Calculated properties

MACE-MPA-0 (machine-learned potential) gives LiScTe2 (lithium scandium telluride) [P-3m1, trigonal] (remark: without LO-TO splitting) a highest zone-center phonon frequency of 287 cm⁻¹. PBEsol predicts that HgInBr (mercury indium bromide) [F-43m, cubic] has a bulk modulus of 21 GPa. PBEsol predicts that Sr2TeCl2 [P-3m1, trigonal] has a formation energy of -2.22 eV per atom. r2SCAN predicts that HfMo3C2N2 [P3m1] has a formation energy of -0.40 eV per atom. PET-OMat-S (machine-learned potential) predicts that TiTa2W3 intermetallic [P-3m1, trigonal] (remark: without LO-TO splitting) has a highest zone-center phonon frequency of 251 cm⁻¹. r2SCAN gives MgCrF6 (magnesium chromium fluoride) [R-3, rhombohedral] a lowest optical phonon at the zone centre (negative if imaginary) of 117.4 cm⁻¹. PBEsol on HSE06 bands + SOC predicts that B4PAsSb2 [I-42m, tetragonal] (remark: doubtful) has an electron mobility at 300 K (mean over directions) of 844.3 cm²/(V s), an electron mobility at 300 K (in the basal plane) of 1176 cm²/(V s), an electron mobility at 300 K (along c) of 180.9 cm²/(V s), an electron mobility at 300 K (in the strained plane, on average) of 1176 cm²/(V s), an electron mobility at 300 K (normal to the strained plane) of 180.9 cm²/(V s) and a hole mobility at 300 K (mean over directions) of 4380 cm²/(V s). r2SCAN gives CsCd2GaSe4 [I-42m] a formation energy of -0.84 eV per atom. PBEsol predicts that ordered IrIn0.5Ga0.5 [P4/mmm, tetragonal] has a lowest optical phonon at the zone centre (negative if imaginary) of 66.94 cm⁻¹. WC gives NaIn2GaI4 (sodium indium gallium iodide) [P2/m, monoclinic] a mean electron effective mass of 0.28 electron masses. HSE06 gives hexagonal MnCoGe a lowest optical phonon at the zone centre (negative if imaginary) of 10.48 cm⁻¹. MACE-MPA-0+D3(BJ) (machine-learned potential) predicts that SrOCl [C2/m, monoclinic] (lattice fixed to that of CaOCl) (remark: without LO-TO splitting) has a highest zone-center phonon frequency of 995 cm⁻¹. r2SCAN predicts that CsHF [C2/m] (+0.75% uniaxial strain along [100]) (remark: doubtful) has an energy relative to the unstrained cell of 0.164 meV/atom and a uniaxial stress, positive in tension of 0.289 GPa. HSE06 predicts that Mg2AuAg intermetallic [Fm-3m, cubic] (relaxed from Fm-3m) has a computed band gap of 0.00 eV. PBEsol gives Sc2SbAsO6 [R3m, rhombohedral] (-0.8% (10-10) biaxial strain) a volume of 14.3 Å³ per atom. rMS-RPBEl predicts that Ba2NiPt2 intermetallic [P-3m1, trigonal] has a volume of 32.6 Å³ per atom.